{"formula": "Mg2SnGeO6", "sg": "R3", "case": "+6.75% shear strain between [1-100] and [0001]", "xc": "LAK", "calculated lowest direct band-gap energy E_dir [eV]": 4.521}
{"formula": "orthorhombic Ba2SiO4", "sg": "Pnma", "case": "+1.5% biaxial strain in the (010) plane, other dimensions held", "xc": "PBE+D4", "calculated lowest direct band-gap energy E_dir [eV]": 4.815}
{"formula": "hawleyite (cadmium monosulfide)", "xc": "GLLB-SC", "calculated lowest direct band-gap energy E_dir [eV]": 2.359, "experimental value": "band gap 2.42 eV (sphalerite, 298 K)"}
{"formula": "ordered GeS0.25Se0.25Te0.5", "sg": "Pm, monoclinic", "case": "-0.8% biaxial strain in the (001) plane", "xc": "SCAN", "calculated lowest direct band-gap energy E_dir [eV]": 0.687}
{"formula": "Pb2Sn2S3Se", "sg": "Cm", "xc": "PBE+SOC", "calculated lowest direct band-gap energy E_dir [eV]": 0.234}
{"formula": "CsRbSnF6", "sg": "P3m1", "case": "on the lattice of CsRbTiF6", "xc": "LAK", "calculated lowest direct band-gap energy E_dir [eV]": 6.576}
{"formula": "ScGe2SbTe5", "sg": "P3m1, trigonal", "case": "+3% biaxial strain in the (0001) plane", "xc": "DFT-LDA", "calculated lowest direct band-gap energy E_dir [eV]": 0.346}
{"formula": "Bi2Sb2Se3Te3", "sg": "Pm", "case": "+1.5% shear strain between [100] and [010]", "xc": "PBE0@PBE", "calculated lowest direct band-gap energy E_dir [eV]": 0.721}
{"formula": "Zn2Na2CSe", "sg": "P4mm, tetragonal", "case": "+2.4% uniaxial strain along [001], other dimensions held", "xc": "HSE06@PBE", "calculated lowest direct band-gap energy E_dir [eV]": 1.267}
{"formula": "Hf3Si3N8", "sg": "Imm2, orthorhombic", "xc": "GGA-PBEsol", "calculated lowest direct band-gap energy E_dir [eV]": 2.103}
{"formula": "dipotassium monosulfide", "sg": "P63/mmc, hexagonal", "xc": "HSE", "calculated lowest direct band-gap energy E_dir [eV]": 3.286}
{"formula": "Zn2Cd4S5Te", "sg": "P3m1, trigonal", "case": "at 2 GPa", "xc": "PBE0+D4", "calculated lowest direct band-gap energy E_dir [eV]": 1.825}
{"formula": "HfSnO4", "sg": "P-3m1", "case": "-1% biaxial strain in the (0001) plane", "xc": "GW (G0W0 from PBE)", "calculated lowest direct band-gap energy E_dir [eV]": 4.110}
{"formula": "Y2TaAsO8", "sg": "Cm", "case": "-2% biaxial strain in the (100) plane", "xc": "r²SCAN", "calculated lowest direct band-gap energy E_dir [eV]": 3.761}
{"formula": "InSc5N6", "sg": "P-3m1, trigonal", "xc": "HSE", "calculated lowest direct band-gap energy E_dir [eV]": 2.399}
{"formula": "SnCs2Br3I3", "sg": "Fmm2, orthorhombic", "xc": "HSE06@PBE", "calculated lowest direct band-gap energy E_dir [eV]": 1.074, "experimental value": "SnCs2Br3I3 (cubic, Fm-3m): band gap 1.43 eV"}
{"formula": "indium monoiodide", "sg": "Cmcm, orthorhombic", "case": "at 3 GPa", "xc": "HSE06@PBE", "calculated lowest direct band-gap energy E_dir [eV]": 1.318}
{"formula": "SnZnCdO4", "sg": "Pmc21, orthorhombic", "xc": "GGA-PBEsol", "calculated lowest direct band-gap energy E_dir [eV]": 0.732}
{"formula": "Sn2Ge2SSe3", "sg": "Pm", "case": "+0.8% biaxial strain in the (001) plane", "xc": "PBE0", "calculated lowest direct band-gap energy E_dir [eV]": 1.943}
{"formula": "ordered Ga0.5Al0.5N", "sg": "P3m1, trigonal", "case": "+3.6% uniaxial strain along [1-100], other dimensions held", "xc": "HSE06@PBE", "calculated lowest direct band-gap energy E_dir [eV]": 3.530}
{"formula": "Ca2BaF6", "sg": "P-3m1, trigonal", "case": "+1.6% biaxial strain in the (0001) plane, other dimensions held", "xc": "HSE06@PBE", "calculated lowest direct band-gap energy E_dir [eV]": 8.882}
{"formula": "AlBN2", "sg": "R3m, rhombohedral", "case": "+0.5% biaxial strain in the (0001) plane", "xc": "GW (G0W0 from PBE)", "calculated lowest direct band-gap energy E_dir [eV]": 5.533}
{"formula": "Zn6CdCaS8", "sg": "P-42m, tetragonal", "xc": "HSE06@PBE", "calculated lowest direct band-gap energy E_dir [eV]": 2.897}
{"formula": "ordered In0.5Al0.5P", "sg": "P3m1, trigonal", "case": "+2% biaxial strain in the (11-20) plane, other dimensions held", "xc": "GGA-PBEsol", "calculated lowest direct band-gap energy E_dir [eV]": 1.218, "experimental value": "In0.5Al0.5P (alloy, F-43m): smallest direct gap 2.61 eV (film, 6e+17 carriers per cm³, p-type cladding layer in laser structure, photoreflectance)"}